Calculated properties

[DFT-PBEsol] NbMo3 (P4/mmm, tetragonal): density of states within about 0.2 eV of the Fermi level = 0.540 states/eV per atom, shear modulus (Hill average) = 112.7 GPa, Young's modulus (Hill average) = 294.9 GPa, elastic constant C11 = 458.9 GPa, elastic constant C12 = 157.4 GPa, elastic constant C13 = 155.0 GPa
[OFR2] Nb6RuSn (Pm-3, cubic): density of states within about 0.2 eV of the Fermi level = 0.848 states/eV per atom
[DFT-r2SCAN] NbTi2Mo5 (I4/mmm, tetragonal): density of states within about 0.2 eV of the Fermi level = 1.045 states/eV per atom
[DFT-r2SCAN] Ta2Pd (Fmmm, orthorhombic): density of states within about 0.2 eV of the Fermi level = 0.750 states/eV per atom, mean Fermi velocity = 4.672 10⁵ m/s
[vdW-DF] Ag4SnSb (P4mm): density of states within about 0.2 eV of the Fermi level = 0.344 states/eV per atom
[DFT-HSE06] MnNiGa (P63/mmc): density of states within about 0.2 eV of the Fermi level = 0.285 states/eV per atom, spin polarisation near the Fermi level = -20.84 %, largest spin moment on one atom = 4.188 μB
[AM05] Ta2Cu (I4/mmm): density of states within about 0.2 eV of the Fermi level = 0.712 states/eV per atom, mean Fermi velocity = 4.964 10⁵ m/s
[SCAN] YScSb (P4/nmm, tetragonal): density of states within about 0.2 eV of the Fermi level = 0.811 states/eV per atom
[mBEEF] PtAu5 (Cmmm, orthorhombic): density of states within about 0.2 eV of the Fermi level = 0.311 states/eV per atom
[vdW-DF3-opt2] CuMo5 (Cmmm, orthorhombic), constrained to the TiMo5 lattice: density of states within about 0.2 eV of the Fermi level = 1.235 states/eV per atom
[DFT-r2SCAN] BaHfBi2 (R-3m), -1% biaxial strain in the (0001) plane: density of states within about 0.2 eV of the Fermi level = 0.191 states/eV per atom, mean Fermi velocity = 5.715 10⁵ m/s, energy relative to the unstrained cell = 1.535 meV/atom, mean in-plane stress, positive in tension = -0.730 GPa
[DFT (LDA)] MnFe2Pt3 (P2/m, monoclinic) (remark: not the ground state): density of states within about 0.2 eV of the Fermi level = 0.821 states/eV per atom, spin polarisation near the Fermi level = -9.89 %, largest spin moment on one atom = 3.413 μB